Computed values

Al3InN4 [Pm], ε_biax = +2% in the (001) plane by r2SCAN meta-GGA => computed band gap 2.53 eV
KHBr2 [I4/mcm], shear strain of +3% between the [001] and [100] directions by evGW0@r2SCAN => computed band gap 7.27 eV
Al5InSbAs5 [P3m1] by HSE06 hybrid DFT => computed band gap 1.28 eV
NaLaCa2Se4 [Cmmm], constrained to the Ca2LaAgSe4 lattice by HSE12s => computed band gap 2.73 eV
C10H5ClO3 [P-1], at 2 GPa by DD-r2SCANH => computed band gap 5.11 eV
Hg2CdS2Se [Cmc21], at 3 GPa by B3LYP => computed band gap 1.21 eV
CdNi2AgSc4 [R-3m], constrained to the Sc4AgNi2Zn lattice by HISS => computed band gap 0.00 eV
GaTiIr2 [Fm-3m] by HSE06 hybrid DFT => computed band gap 0.00 eV
FeRe5 [Cmmm], constrained to the Mn5Fe lattice by DFT (PBEsol) => computed band gap 0.00 eV
Mg2SiS4 [P-3m1] by DFT (PBEsol) => computed band gap 2.22 eV
KrF3 [P21/c], at 0.5 GPa by HSE06+D3(BJ) => computed band gap 4.87 eV
Cu8W [I4/mmm] by HSE12s => computed band gap 0.00 eV
Co8BC3 [C2/m], spin polarisation off by DFT (PBEsol) => computed band gap 0.00 eV
Ir2MgS6 [Cmmm] by DFT-LDA => computed band gap 0.00 eV
W3TiS4Se4 [P3m1] by M11-L => computed band gap 0.00 eV
Nb2CrMo [P4/mmm] by r2SCAN+rVV10 => computed band gap 0.00 eV